L12 AlCu₃, at 3 gigapascals by LDA (VWN) → computed band gap 0.00 eV
V8NiPd2Pt (C2/m) by PET-OMat-S (machine-learned potential) → formation energy -0.19 eV per atom
LaPd2Al (P63/mmc) by SevenNet-l3i5 (machine-learned potential) → shear modulus (Hill average) 21.91 GPa, Young's modulus (Hill average) 60.82 GPa, elastic constant C11 130.1 GPa, elastic constant C12 87.84 GPa, elastic constant C13 71.76 GPa, elastic constant C33 105.1 GPa
CaAg2P (Cm) by r2SCAN → volume 22.3 Å³ per atom
ordered BaZr₀.₅Ti₀.₅O₃ (Fm-3m), -1.5% strain applied along the [111] axis by r2SCAN → volume 13.6 Å³ per atom
Na₂TaBiO₆ (R3), under biaxial strain of -1.6% in the (10-10) plane by PBEsol → energy relative to the unstrained cell 4.952 meV/atom, mean in-plane stress, positive in tension -4.057 GPa
MgLa₂SiO₆ (R-3) by r2SCAN → lowest optical phonon at the zone centre (negative if imaginary) 45.23 cm⁻¹, mean electronic relative permittivity 4.362, long-wavelength refractive index (mean over directions) 2.089, birefringence (extraordinary less ordinary index) -0.017
La₂C₂P₄ClF (Pm) by PBEsol → volume 20.8 Å³ per atom
MgZn2F6 (P-31m), at 16 GPa by HSE06 → computed smallest direct gap 7.931 eV
NaSr₂InI₆ (R3) by GAM → hole mass (harmonic mean over directions) 4.674 m_e
ordered In₀.₇₅Ga₀.₂₅P₀.₂₅Sb₀.₇₅ (Pm) by PET-OMat-S (machine-learned potential) (remark: without LO-TO splitting) → highest zone-center phonon 266 cm⁻¹
Sc₄Te₃SeS₃ (C2) by r2SCAN+SOC → formation energy -1.69 eV per atom
AlPSSe₃ (P1) by r2SCAN-L → electron effective mass 0.72 electron masses
Li2SrSnTe3Se (Cm) by r2SCAN → hole mass (harmonic mean over directions) 0.602 m_e, highest zone-centre vibration of the computed cell 324.1 cm⁻¹, energy of mixing from Li2SrSnSe4 and Li2SrSnTe4 in the I-42m structure 8.608 meV/atom
CdAs2 (Pna21) by PBEsol → volume 27.0 Å³ per atom
WPdPt (Cmcm), under biaxial strain of +3.6% in the (100) plane by PBEsol → lowest optical phonon at the zone centre (negative if imaginary) 71.19 cm⁻¹
CaPb₂WO₆ (C2/m) by HSE06 (remark: without LO-TO splitting) → highest zone-center phonon 823 cm⁻¹
V₃Ta₂WC₆ (P4mm) by HSE12 → density of states within about 0.4 eV of the Fermi level 0.305 states/eV per atom
Mg2LaAgF8 (I4/mmm) by HSE06+BSE (remark: doubtful) → binding energy of the lowest direct exciton 1.669 eV, refractive index at 589 nm with excitons 1.592
InGa₂P₂As (I-4m2), at 6 gigapascals by PBEsol → volume 21.1 Å³ per atom
Ca2Au (Cmce) by r2SCAN → volume 34.0 Å³ per atom
BSe (boron monoselenide) (R-3m), at 0.5 gigapascals by PBEsol on HSE06 bands + SOC → electron mobility at 300 K (mean over directions) 490.1 cm²/(V s), electron mobility at 300 K (in the basal plane) 527.8 cm²/(V s), electron mobility at 300 K (along c) 414.7 cm²/(V s), hole mobility at 300 K (in the basal plane) 228.2 cm²/(V s)
V₆SiAs (Pm-3) by PBEsol (remark: doubtful) → phonon-limited resistivity at 300 K 123.2 μΩ cm
ordered HgSe₀.₅S₀.₅ (P-4m2) by LDA → energy of mixing from HgSe and HgS in the F-43m structure 4.903 meV/atom